crystal & symmetry & case & method & remark & result \\
\hline
A-La$_{2}$O$_{3}$ & - & interstitial H paired with an Y dopant on a La site (H$_{\mathrm{i}}$–Y$_{\mathrm{La}}$), charge 0, spin 1/2, about Cs symmetry, nucleus: O with 4 La at 2.36 to 2.44 Å and 1 H at 2.45 Å, 2.45 Å from the atom with the most spin, mean of 2 alike & DD-PBE0 on HSE06 geometries & this charge is never the stable one & isotropic hyperfine interaction with the oxygen-17 nucleus -11.6 MHz; axial component of the ¹⁷O hyperfine tensor, (A∥ − A$_{iso}$)/2 -10.4 MHz; eQV_zz/h at the ¹⁷O nucleus -0.48 MHz; atomic spin population (Voronoi partitioning) 0.058 electrons \\
ordered Hf$_{0.5}$Zr$_{0.5}$O$_{2}$ & #7 & W dopant on a Hf site (W$_{\mathrm{Hf}}$), polar orthorhombic phase, Hf and Zr in alternate (001) planes, charge 0, spin 1, about C1 symmetry, nucleus: O with 1 W at 2.09 Å, 2 Zr at 2.16 to 2.27 Å and 1 Hf at 2.23 Å, 2.09 Å from the atom with the most spin & PBEsol on HSE06 geometries & - & isotropic hyperfine interaction with the oxygen-17 nucleus 1.61 MHz; axial component of the ¹⁷O hyperfine tensor, (A∥ − A$_{iso}$)/2 1.87 MHz; eQV_zz/h at the ¹⁷O nucleus 1.52 MHz; atomic spin population (Voronoi partitioning) 0.067 electrons \\
monoclinic ZrO$_{2}$ & - & vacant O site paired with a La dopant on a Zr site (Va$_{\mathrm{O}}$–La$_{\mathrm{Zr}}$), charge -2, spin 1/2, on the O site with 3 Zr at a mean 2.09 Å, about C1 symmetry, nucleus: O with 4 Zr at 2.15 to 2.25 Å, 2.2 Å from the atom with the most spin & r2SCAN on HSE06 geometries & in a test radical the isotropic part was over 25% off the all-electron value & isotropic hyperfine interaction with the oxygen-17 nucleus -4.38 MHz; axial component of the ¹⁷O hyperfine tensor, (A∥ − A$_{iso}$)/2 -4.32 MHz \\
ZnGaInO$_{4}$ & #10 & W dopant on an In site paired with a Mg dopant on a Zn site (W$_{\mathrm{In}}$–Mg$_{\mathrm{Zn}}$), Ga and Zn ordered in rows, charge +2, spin 1/2, on the In site with 6 O at a mean 2.19 Å, about C1 symmetry, nucleus: O with 1 W at 2.01 Å, 1 Zn at 2.06 Å and 2 In at 2.22 to 2.24 Å, 2.01 Å from the atom with the most spin, the lower in isotropic coupling's size of 2 such & DD-PBE0 on HSE06 geometries & sensitive to the k-mesh & isotropic hyperfine interaction with the oxygen-17 nucleus -3.44 MHz; axial component of the ¹⁷O hyperfine tensor, (A∥ − A$_{iso}$)/2 -5.16 MHz; eQV_zz/h at the ¹⁷O nucleus -0.98 MHz; atomic spin population (Voronoi partitioning) 0.042 electrons \\
C-type Y$_{2}$O$_{3}$ & - & Zr dopant on an Y site (Zr$_{\mathrm{Y}}$), charge 0, spin 1/2, on the Y site with 6 O at a mean 2.28 Å, about C3 symmetry, nucleus: O with 4 Y at 2.25 to 2.32 Å, 5.75 Å from the atom with the most spin, mean of 3 alike & PBEsol on HSE06 geometries & - & isotropic hyperfine interaction with the oxygen-17 nucleus -4.01 MHz; axial component of the ¹⁷O hyperfine tensor, (A∥ − A$_{iso}$)/2 -0.26 MHz; eQV_zz/h at the ¹⁷O nucleus -0.99 MHz; atomic spin population (Voronoi partitioning) 0.003 electrons \\
hafnon (HfSiO$_{4}$) & - & vacant Si site (Va$_{\mathrm{Si}}$), charge +2, spin 2, about Cs symmetry, nucleus: O with 1 Si at 1.65 Å and 2 Hf at 2.15 to 2.25 Å, 2.59 Å from the atom with the most spin & PBEsol on HSE06 geometries & a lower, rearranged state exists; the state is in doubt & isotropic hyperfine interaction with the oxygen-17 nucleus -3.29 MHz; axial component of the ¹⁷O hyperfine tensor, (A∥ − A$_{iso}$)/2 5.47 MHz; eQV_zz/h at the ¹⁷O nucleus -1.81 MHz; atomic spin population (Voronoi partitioning) 0.265 electrons \\
alpha-quartz SiO2 & P3221 & C on O's site next to interstitial Cu, charge +2, spin 1/2, about C1 symmetry, nucleus: O with 2 Si at 1.60 to 1.61 Å, 2.67 Å from the atom with the most spin & DD-PBE0 on HSE06 geometries & may be spin-contaminated & isotropic hyperfine interaction with the oxygen-17 nucleus -22.8 MHz; axial component of the ¹⁷O hyperfine tensor, (A∥ − A$_{iso}$)/2 -4.57 MHz; eQV_zz/h at the ¹⁷O nucleus -5.08 MHz; atomic spin population (Voronoi partitioning) 0.032 electrons \\
rocksalt MgO & - & vacant Mg site paired with a F dopant on an O site (Va$_{\mathrm{Mg}}$–F$_{\mathrm{O}}$), charge +2, spin 3/2, about C2v symmetry, nucleus: O with 5 Mg at 2.13 to 2.25 Å, 2.96 Å from the atom with the most spin & r2SCAN on HSE06 geometries & HSE06, which gave the structure, may spread the hole too far; in a test radical the isotropic part was over 25% off the all-electron value & isotropic hyperfine interaction with the oxygen-17 nucleus -25.8 MHz; axial component of the ¹⁷O hyperfine tensor, (A∥ − A$_{iso}$)/2 -29.0 MHz \\
monoclinic HfO$_{2}$ & #14 & vacant O site paired with a Sc dopant on a Hf site (Va$_{\mathrm{O}}$–Sc$_{\mathrm{Hf}}$), charge +2, spin 1/2, on the O site with 3 Hf at a mean 2.08 Å, about C1 symmetry, nucleus: O with 1 Sc at 2.17 Å and 2 Hf at 2.19 to 2.31 Å, with the most spin & PBEsol on HSE06 geometries & - & isotropic hyperfine interaction with the oxygen-17 nucleus -20.2 MHz; axial component of the ¹⁷O hyperfine tensor, (A∥ − A$_{iso}$)/2 -78.3 MHz; eQV_zz/h at the ¹⁷O nucleus -7.97 MHz; atomic spin population (Voronoi partitioning) 0.525 electrons \\
alpha-Al$_{2}$O$_{3}$ & - & Hf dopant on an Al site paired with a F dopant on an O site (Hf$_{\mathrm{Al}}$–F$_{\mathrm{O}}$), charge +1, spin 1/2, about C1 symmetry, nucleus: O with 4 Al at 1.88 to 2.04 Å, 3.03 Å from the atom with the most spin & r2SCAN on HSE06 geometries & in a test radical the isotropic part was over 25% off the all-electron value & isotropic hyperfine interaction with the oxygen-17 nucleus -35.1 MHz; axial component of the ¹⁷O hyperfine tensor, (A∥ − A$_{iso}$)/2 -3.09 MHz \\
rutile (TiO$_{2}$) & - & Hg dopant on a Ti site (Hg$_{\mathrm{Ti}}$), charge -1, spin 1/2, about Ci symmetry, nucleus: O with 2 Ti at 1.93 to 1.94 Å and 1 Hg at 2.13 Å, 2.13 Å from the atom with the most spin, mean of 2 alike & r2SCAN on HSE06 geometries & this charge is never the stable one; in a test radical the isotropic part was over 25% off the all-electron value & isotropic hyperfine interaction with the oxygen-17 nucleus -50.1 MHz; axial component of the ¹⁷O hyperfine tensor, (A∥ − A$_{iso}$)/2 -33.8 MHz \\
zincite (ZnO) & - & Pd dopant on a Zn site (Pd$_{\mathrm{Zn}}$), charge +1, spin 3/2, about C3v symmetry, nucleus: O with 3 Zn at 2.01 to 2.02 Å and 1 Pd at 2.03 Å, 2.03 Å from the atom with the most spin, mean of 3 alike & PBEsol on HSE06 geometries & - & isotropic hyperfine interaction with the oxygen-17 nucleus -16.2 MHz; axial component of the ¹⁷O hyperfine tensor, (A∥ − A$_{iso}$)/2 -9.30 MHz; eQV_zz/h at the ¹⁷O nucleus -2.75 MHz; atomic spin population (Voronoi partitioning) 0.292 electrons \\